Within DFT-r2SCAN, a complex of a C-for-Si substitution and a Hf-for-Si substitution (C_Si–Hf_Si) in beta-Si₃N₄ (P6₃/m, no. 176) (charge -3, C1 symmetry, atom: the defect's C, with 2 N and 1 Si as neighbours) (remark: the defect has a further local mode, which wasn't calculated) is found to have a largest eigenvalue of the on-site force-constant matrix (all other atoms held fixed) of 48.1 eV/Å², a middle eigenvalue of the on-site force-constant matrix with all other atoms held fixed of 39.3 eV/Å² and an on-site IFC (softest axis, other atoms fixed) of 8.90 eV/Å².